First-principles data

Compound  Symmetry  Case  Functional  Result
B1 Ni1  Cmcm, No. 63  -3.6% biaxial strain in the (100) plane, other dimensions held  PBEsol  mean distance to the nearest neighbour 1.865 Å; shortest distance from B to its first shell of neighbours 1.735 Å; longest distance from B to its first shell of neighbours 1.735 Å
Al1 In1 O3  R3m, No. 160  +2.4% biaxial strain in the (0001) plane, other dimensions held  PBEsol  mean distance to the nearest neighbour 1.963 Å; shortest distance from In to its first shell of neighbours 2.188 Å; longest distance from In to its first shell of neighbours 2.216 Å
La1 Se1  Fm-3m, No. 225  on the lattice of LaTe  PBEsol  mean distance to the nearest neighbour 3.195 Å; mean distance from the Se site to its 6 nearest neighbours 3.195 Å
Cd1 N1 V3  Pm-3m, No. 221  on the lattice of Ni3CdN  PBEsol  mean distance to the nearest neighbour 2.056 Å; mean distance from the V site to its 2 nearest neighbours 1.899 Å